First-principles data

* monoclinic LiCH₃S [P2₁/m, monoclinic]: r2SCAN+D4 formation energy -0.5 eV/atom
* monoclinic LiAs [P2₁/c, monoclinic]: DFT (r2SCAN) formation energy -0.6 eV/atom
* BeIn2Te4 [I-4]: r2SCAN+rVV10 formation energy -0.4 eV/atom
* Au5Sn [R32]: DFT (r2SCAN) formation energy 0.0 eV/atom; vs measured: formation enthalpy = -34.8 kJ/mol (ζ′, hcp)
* cubic Lu₄Se₃S [Pm3̄m, cubic]: DFT (r2SCAN) formation energy -1.8 eV/atom
* cubic perovskite TiBaO₃: hybrid DFT (HSE06) formation energy -3.2 eV/atom; vs measured: TiBaO3 (P4mm): formation enthalpy = -397.6 kcal/mol (298 K)
* KGeH3 [P21/m]: r2SCAN+rVV10 formation energy -0.2 eV/atom
* orthorhombic TlZnCrO₅H [Pnma, orthorhombic]: r2SCAN+rVV10 formation energy -1.6 eV/atom
* monoclinic SnBeF₄ [C2, monoclinic]: DFT (r2SCAN) formation energy -2.9 eV/atom
* hexagonal Hf₂CaN₃ [P6₃/mmc, hexagonal]: DFT (PBEsol) formation energy -1.7 eV/atom
* monoclinic BiTlF₄ [P2₁/m, monoclinic]: rev-vdW-DF2 formation energy -2.3 eV/atom
* K2TeO3 [R3]: r2SCAN+rVV10 formation energy -1.6 eV/atom